With GGA-PBEsol, we obtain for O substituting for N (next to 3 Hf and 3 V) in Hf2TiVN4 in R-3m (25% O) a unit-cell parameter a of 3.093 Å, a length of lattice vector c of 30.02 Å, a ⟨d⟩ from the doped site to its 6 NNs of 2.270 Å and a lattice volume change on a per-atom basis of 1.728 %.
Calculations on a neutral aluminum antisite on the ruthenium site (Al_Ru) (next to 6 Al, 6 Ru and 2 Ta) in triclinic TaRu5Al4 in P-1 (supercell size: 30 atoms, reference: pure elements) with SevenNet-l3i5 (machine-learned potential) yield a ΔEf of 0.61 eV.
With GGA-PBEsol, we obtain for the cubic Ni2B (311) surface in Fm-3m (slab thickness = 8.7 Å) an average DOS within approximately ±0.2 eV of the Fermi level of 0.429 states/eV per atom.
Calculations on the (100) surface of Ni7GaAs2 in I4/mmm (3.6 Å film) with LDA (remark: doubtful: the cells may differ in a second way, such as a distortion that only some of them made, so their differences needn't come from the stated change) yield a vacuum work function of 4.82 eV.
Calculations on the tetragonal W6Mo (001) surface in I4/mmm (slab thickness = 11.0 Å) with r²SCAN yield a computed electronic band gap of 0.00 eV.
Calculations on a neutral lanthanum vacancy (V_La) (next to 4 As, 4 Ge and 8 Pd) in tetragonal La2Pd4Ge3As in P4mm (supercell of 30 atoms) with r²SCAN+SOC yield an average DOS within approximately ±0.4 eV of the Fermi level of 0.541 states/eV per atom.
Calculations on the orthorhombic ScTeSe (010) surface in Cmcm (slab thickness = 7.2 Å) with r²SCAN yield an average DOS within approximately ±0.2 eV of the Fermi level of 1.568 states/eV per atom.
Calculations on orthorhombic ordered HgS0.75Te0.25 in Pmn21 with HSE yield a computed electronic band gap of 0.26 eV.
With HSEsol, we obtain for a neutral S vacancy in UAsS in I4/mmm (30-atom cell) a maximum atom-resolved spin moment of 2.611 μ_B.
With PBEsol+DMFT, we obtain for a sheet of monoclinic TaMoS4 in Pc (1L nanosheet) a largest screened d-shell local moment in the paramagnetic phase of 0.197 μ_B, a highest instantaneous on-site magnetic moment of the d electrons of 1.751 μ_B and a quasi-particle mass in units of the bare band mass of 1.083.
Calculations on a selenium-for-chlorine substitution (Se_Cl) in trigonal CsMgTlCl6 in P312 (1 out of 18) with r²SCAN+D3(BJ)-ATM yield a substitution energy E_sub of 2.57 eV.
Calculations on orthorhombic Ta2Nb2W5 in Immm with r²SCAN-L yield a computed electronic band gap of 0.00 eV.
Calculations on neutral interstitial yttrium (Y_i) in orthorhombic Y4Sb3S in Cmmm (supercell size: 32 atoms, reference: pure elements) with vdW-DF2 (remark: doubtful: it includes the strain energy of another functional's geometry) yield a ΔEf of 4.31 eV.
With HSE, we obtain for neutral interstitial aluminum (Al_i) in tetragonal YNi2Al2 in I4/mmm (supercell size: 30 atoms, reference: pure elements) (remark: doubtful: it includes the strain energy of another functional's geometry) a ΔEf of 1.95 eV.
With r²SCAN, we obtain for triclinic NaCaNi4In4 in P-1 a polycrystalline transverse sound velocity of 2.006 km s⁻¹ and an elastic-constant Debye temperature TD of 247.2 K.
With HSE, we obtain for LuAuIn in P-62m a computed electronic band gap of 0.00 eV.